DFT results

## LiBaSnGe [Cmcm]
r²SCAN results
net magnetization: 0.0 Bohr magnetons per atom

## Li<sub>2</sub>PdTl [F-43m]
r²SCAN results
net magnetization: 0.0 Bohr magnetons per atom

## Lu<sub>2</sub>NbMoC<sub>4</sub> [R-3m]
r²SCAN results
net magnetization: 0.0 Bohr magnetons per atom

## cubic perovskite RbMgF3 [Pm-3m]
r2SCAN+rVV10 results
net magnetization: 0.0 Bohr magnetons per atom

## yttrium sesquichloride [C2/m]
r2SCAN+D4 results
net magnetization: 0.0 Bohr magnetons per atom

## HfZr<sub>2</sub>N<sub>4</sub> [R-3m]
r2SCAN+rVV10 results
net magnetization: 0.0 Bohr magnetons per atom

## CaMgGa<sub>3</sub> [I-4m2]
r²SCAN results
net magnetization: 0.0 Bohr magnetons per atom

## KPdH<sub>2</sub> [P4/mmm]
r²SCAN results
net magnetization: 0.0 Bohr magnetons per atom

## YAgS<sub>2</sub> [I4<sub>1</sub>md]
HSE06 results
net magnetization: 0.0 Bohr magnetons per atom

## ScSiTe<sub>3</sub> [R-3]
r2SCAN+D4 results
net magnetization: 0.0 Bohr magnetons per atom

## CsHg<sub>2</sub>I<sub>5</sub> [I4/mcm]
r2SCAN+rVV10 results
net magnetization: 0.0 Bohr magnetons per atom

## In2ZrCl6 [P-31m]
r2SCAN+rVV10 results
net magnetization: 0.0 Bohr magnetons per atom

## CaRu<sub>2</sub>Si<sub>2</sub> [I4/mmm]
r2SCAN+rVV10 results
net magnetization: 0.0 Bohr magnetons per atom

## ZrNb<sub>4</sub> [I4/mmm]
r²SCAN results
net magnetization: 0.0 Bohr magnetons per atom

## brannerite CeTi<sub>2</sub>O<sub>6</sub>
r2SCAN+rVV10 results
net magnetization: 0.0 Bohr magnetons per atom

## KTcO<sub>3</sub> [Pm-3m]
PBEsol results
net magnetization: 0.0 Bohr magnetons per atom